HfO₂ (amorphous), reaction Hf-O + H2 → Hf-H + H-O of one molecule with one Hf-O bond, at one 2.17 Å bond picked as typical, with the attacked Hf bonded to 7 O, and the leaving O to 4 Hf at angles of 101°, 106° and 130° to the bond, at the transition state
functional: r2SCAN+rVV10
remark: a learned potential made the glass; the attacked bond doesn't fully break
Bader charge on the attacked Hf atom: 2.57 e
q_Bader(leaving O): -1.33 e
AIM charge on the attacking hydrogen atom from the reactant molecule: -0.51 e
Bader charge on the transferred H atom: 0.61 e

Hf₂Si₂O₅N₂ (amorphous), reaction Hf-O + H2O → Hf-OH + H-O of one molecule with one Hf-O bond, at one 2.36 Å bond picked as typical, with the attacked Hf bonded to 6 O and 1 N, and the leaving O to 3 Hf at angles of 91° and 124° to the bond, with the molecule beside it, before it reacts
functional: r2SCAN+rVV10
remark: a learned potential made the glass
Bader charge on the attacked Hf atom: 2.61 e
q_Bader(leaving O): -1.29 e
net atomic charge of the molecule's O from Bader analysis: -1.29 e
Bader charge on the transferred H atom: 0.62 e